First-principles data

CoC2N2S2, sheet, +3% biaxial strain in its plane | GGA-PBE | largest single-site spin moment (m_max): 0.779 Bohr magnetons
monoclinic V3Bi3N8 in #6 | GGA-PBE | unit cell dimension a: 8.030 Å | unit cell dimension b: 3.326 Å | c: 9.221 Å | calculated density: 6.054 g/cm³ | mean nearest-neighbour (NN) spacing: 1.920 Å | interaxial angle β in the conventional cell: 96.71 °
hexagonal MoTiN2 in #187, -1.5% biaxial strain in the (0001) plane | GGA-PBEsol | volume: 9.5 Å³/atom
white tin (tin) | GGA-PBE | theoretical energy gap: 0.00 eV; vs experiment: band gap = 0 eV (a metal, no gap)
HfTiS4 in P-3m1, +2.4% uniaxial strain along [0001] | PET-MAD-S 1.6+D3(BJ) (machine-learned potential) | volume: 21.2 Å³/atom
Ba2Zn3As2O2 in I4/mmm | GGA-PBEsol | minimum optical phonon frequency ω_min at the Γ point (imaginary modes negative): 52.99 cm⁻¹
rhombohedral ordered Ga0.2Al0.8P0.2As0.8 in #160, -2% biaxial strain in the (0001) plane | GGA-PBE | minimum optical phonon frequency ω_min at the Γ point (imaginary modes negative): 48.66 cm⁻¹ | mean clamped-ion dielectric constant: 9.717 | orientationally averaged refractive index in the long-wavelength limit: 3.117
tetragonal ordered CuGa0.5In0.5Se2 in #82, +2.4% biaxial strain in the (001) plane | GGA-PBEsol | unit cell dimension a: 5.798 Å | c: 11.01 Å | calculated density: 5.633 g/cm³ | mean nearest-neighbour (NN) spacing: 2.433 Å | d_min(Ga–first shell): 2.457 Å | longest Ga bond length in the first coordination shell: 2.457 Å
hexagonal tantalum disilicide (TaSi2) in #191 | MACE-MPA-0 (machine-learned potential) | energy difference ΔE with respect to the P6222 phase: 518.0 meV/atom
trigonal ordered CdS0.75Te0.25 in #156 | PBEsol+D3 (remark: without LO-TO splitting) | highest phonon wavenumber at q = 0 (without LO–TO splitting): 314 cm⁻¹
trigonal ordered CdSe0.5Te0.5 in #156, +2.4% biaxial strain in the (0001) plane | GGA-PBE | E_strain: 7.273 meV/atom | average in-plane normal stress (+ tensile, − compressive): 1.557 GPa
orthorhombic SnCa in #63 | WC (remark: doubtful) | mean magnitude of the group velocity on the Fermi surface: 4.090 10⁵ m/s